{"formula": "InCuSTe", "sg": "No. 9", "case": "(010)-oriented surface, 4.1 Å film", "xc": "HSE03", "calculated smallest direct gap [eV]": 2.065}
{"formula": "Ti2Ni3Si4", "sg": "P-3m1", "case": "Hf substituting for Ti, 1 in 8", "xc": "HSE06 hybrid DFT", "density of states within about 0.4 eV of the Fermi level [states/eV per atom]": 0.290}
{"formula": "Sc2Te3", "sg": "No. 71", "xc": "HSE06 hybrid DFT", "energy of formation [eV/atom]": -1.43}
{"formula": "MoBr4", "sg": "No. 12", "xc": "HSE06 hybrid DFT", "calculated band gap [eV]": 0.00}
{"formula": "Ga3Al4P6As", "sg": "R3m", "case": "neutral Ga-on-Al antisite (site 3 of 4), 56-atom cell", "xc": "HSEsol", "calculated widest gap near the Fermi level [eV]": 1.729, "calculated gap between filled and empty levels [eV]": 1.729}
{"formula": "Co5Nb", "sg": "No. 65", "xc": "DFT (PBEsol)", "calculated band gap [eV]": 0.00}
{"formula": "PdIn7Sb8", "sg": "No. 8", "case": "close pair", "xc": "r2SCAN meta-GGA", "remark": "doubtful", "interaction energy of the pair (negative for attraction) [eV]": -0.053}
{"formula": "Pt5SSe4Te5", "sg": "No. 156", "xc": "r²SCAN+D3(BJ)", "density of states within about 0.4 eV of the Fermi level [states/eV per atom]": 0.348}
{"formula": "CaPt2Ga2", "sg": "I4/mmm", "xc": "r²SCAN+rVV10", "volume [Å³/atom]": 18.8}
{"formula": "Zr3GeO", "sg": "No. 63", "xc": "SevenNet-0 (machine-learned potential)", "shear modulus (Hill average) [GPa]": 51.89, "Young's modulus (Hill average) [GPa]": 140.2, "Poisson's ratio (Hill average)": 0.351, "longitudinal speed of sound in a polycrystal [km/s]": 5.630, "transverse speed of sound in a polycrystal [km/s]": 2.696, "elastic Debye temperature [K]": 352.1}
{"formula": "Cu2Ba2O3", "sg": "No. 12", "case": "(100)-oriented surface, 19.4 Å film", "xc": "r2SCAN meta-GGA", "ionization energy [eV]": 3.47}
{"formula": "InAgSr", "sg": "No. 157", "case": "Pd_Ag defect (next to 3 In and 6 Sr), 1 in 9", "xc": "DFT (PBEsol)", "substitution energy [eV]": -0.69}
{"formula": "Pd2Ca2TeSeO12", "sg": "No. 5", "xc": "HSE06 hybrid DFT", "density [g/cm³]": 5.126, "mean distance to the nearest neighbour [Å]": 1.923, "lattice constant a [Å]": 11.32, "lattice constant b [Å]": 8.758, "lattice constant c [Å]": 5.046, "β of the conventional cell [°]": 116.4}
{"formula": "WNb3", "sg": "No. 166", "case": "(0001)-oriented surface, 5.6 Å film", "xc": "r²SCAN+SOC", "remark": "doubtful: it includes the strain energy of another functional's geometry", "surface energy [J/m2]": 2.84}
{"formula": "MgSc2Br6", "sg": "C2/m", "case": "sheet, 3 layers", "xc": "N12", "work function [eV]": 3.64}
{"formula": "CuMn5Ge2", "sg": "No. 38", "xc": "HSE06 hybrid DFT", "remark": "doubtful", "volume [Å³/atom]": 16.0}